Computed values

| crystal | symmetry | system | theory | remark | result |
|---|---|---|---|---|---|
| TiSe (titanium monoselenide) | P6̄m2, no. 187 | (112̄0) slab, 6.7 Å film | r²SCAN | - | conduction band minimum below the vacuum level 3.8 eV |
| BaNiGa₂ | Cmcm, no. 63 | (001) slab, 14.1 Å film | r²SCAN | - | vacuum work function 3.1 eV |
| Hf₂CuGa₂ | P4/mbm, no. 127 | - | PBEsol | - | mean atomic volume 17 Å^3/atom |
| Hg₂MgZnSe₄ | I4̄, no. 82 | - | HSE06 | - | mean atomic volume 27 Å^3/atom |
| LaZnF₅ | C2/c, no. 15 | neutral Zn monovacancy, 28-atom cell, from the pure elements | r2SCAN+rVV10 | doubtful: it includes the strain energy of another functional's geometry | formation enthalpy 9.3 eV |
| calcite-type iron borate | - | neutral B on the Fe site, 40-atom cell, from the pure elements | HSE06 | doubtful: it includes the strain energy of another functional's geometry | formation enthalpy 1.2 eV |
| CoI₂O₆ | P2₁, no. 4 | S on the O site (site 1 of 6), 1 in 24 | r2SCAN+rVV10 | - | total spin moment per cell 12 μB; largest atomic spin magnetic moment 2.637 μB |
| ZrPdSn | Pnma, no. 62 | (100) slab, 13.0 Å film | vdW-DF2 | - | DOS within ~0.2 eV of E_F 0.606 states/eV per atom |
| ZrPd₆Au₂ | C2/m, no. 12 | neutral Pd monovacancy (next to 3 Au and 9 Pd), 36-atom cell, from the pure elements | BEEF-vdW | doubtful: it includes the strain energy of another functional's geometry | formation enthalpy 1.1 eV |
| SnGe₇C₂ | I4̄m2, no. 119 | (100) slab, 5.6 Å film | LDA | doubtful: the cells may differ in a second way, such as a distortion that only some of them made, so their differences needn't come from the stated change | DOS within ~0.2 eV of E_F 0.361 states/eV per atom |
| YbTl₃ | - | (111) film, about 8 Å thick | HSE06 | doubtful | DOS within ~0.2 eV of E_F 0.494 states/eV per atom |
| LaRhAsF | P4/nmm, no. 129 | (101) slab, 7.3 Å film | PBEsol | - | calculated E_gap 0.0 eV |
| Cd₂Hg₂SSe₃ | Amm2, no. 38 | - | HSE06 | - | formation energy from the elements -0.5 eV/atom |
| Hf₂TaS₅Te | Cm, no. 8 | - | HSE06+D3(BJ) | doubtful: it includes the strain energy of another functional's geometry | formation energy from the elements -1.5 eV/atom |
| Na₂BiInSe₄ | P2/m, no. 10 | neutral Bi on the Na site (site 1 of 2), 32-atom cell | r²SCAN | - | average outward breathing displacement of the defect's nearest neighbours -0.080 angstrom; largest host-atom relaxation distance 0.142 angstrom |
| ZrCu₃ | P6₃/mmc, no. 194 | (0001) slab, 10.4 Å film | SevenNet-l3i5 (machine-learned potential) | - | surface formation energy 1.4 J/m2 |
| ZrBrClI₂ | C2, no. 5 | - | rev-vdW-DF2 | doubtful | CBM effective mass 2.37 mₑ |
| SrAs | P6̄m2, no. 187 | (112̄0) slab, 7.2 Å film | PBEsol | - | vacuum work function 2.9 eV |
| La₂AgSi₃ | P6̄m2, no. 187 | - | r²SCAN | - | cell parameter a 4.258 angstrom; c-axis length 8.710 angstrom |
| Sr₂ZnO₂I₂ | C2/m, no. 12 | Se on the I site, 1 in 12 | r²SCAN | - | total spin moment per cell 1 μB; largest atomic spin magnetic moment 0.504 μB |
| SrAg6Sn2 | P4/mmm | Pb substituting for Ag (14-fold site), 1 in 24 | HSE06 | doubtful: it includes the strain energy of another functional's geometry | substitutional energy 0.4 eV |
| Ba2Ir3O9 | I23 | F substituting for O (site 1 of 2), 1 in 18 | BLYP | doubtful: it includes the strain energy of another functional's geometry | substitutional energy -1.3 eV |
| Sc₄FeCo₃ | I4/mmm, no. 139 | - | HSE06 | - | calculated E_gap 0.0 eV |
| NiCu₂ | P3̄m1, no. 164 | (101̄0) slab, 10.8 Å film | HSE06 | - | vacuum work function 4.5 eV |